{"compound": "amorphous InGaO_x (In/Ga = 1/1)", "system": "In atom (bonded to 5 O; 3.71 Å from the defect) at an O vacancy (charge +2; the missing O was bonded to 1 In and 2 Ga; nearest metals Ga at 1.8 Å, In at 1.9 Å, Ga at 2.9 Å, Ga at 3.2 Å and In at 3.7 Å)", "method": "r2SCAN", "remark": "not checked against measurements; a learned potential made the glass; without the cell's charged background, about 0.2 eV higher per unit of positive charge; with the core hole its sign may differ", "initial-state contribution to the In 1s binding energy shift from the average over In atoms in the defect-free film [eV]": 0.02, "initial-state In 1s core-level shift (CLS) from the same atom's binding energy in the pristine structure [eV]": 0.21}
{"compound": "C on O's site with added H near the interface of amorphous HfO2 on amorphous InGaZn4O7", "system": "0.2 Å into the amorphous HfO2 from interface 1", "method": "HSE06", "remark": "one site in one model; its depth differs with its charge; this method missed its lab check", "A_iso(C-13) at the site of maximum spin density, q = 0 [MHz]": 36.1}
{"compound": "a Ga dangling bond (backed by three N) with added NH2 near the interface of Al2SiO5 on GaN(0001)", "system": "0.8 Å into the GaN from interface 1, the Ga face, (0001), of GaN against Al2SiO5", "method": "HSE06", "remark": "one site in one model; its depth differs with its charge", "net magnetic moment (spin only) in charge state +1 [μB]": 1, "Hirshfeld spin population of the most spin-polarized atom, N, charge state +1 [μB]": 0.65}
{"compound": "Si_2O≡Si dangling bond near the Si(001)/HfO2 interface", "system": "0.4 Å into the Si from interface 1, the upper (001) face of Si against HfO2, total charge 0, reaction: Si-H + NH3 → Si-NH2 + H2", "method": "HSE06", "remark": "one path at one site in one model; the products have a lower arrangement; not checked against measurements", "activation energy of the reverse reaction [eV]": 1.46, "energy of the final state relative to the initial state [eV]": -0.01}